Zn diffusion in bulk Ir
functional: DFT-PBEsol
remark: the same calculation in r2SCAN missed its lab check
Em(Zn_Ir–V_Ir): 2.56 eV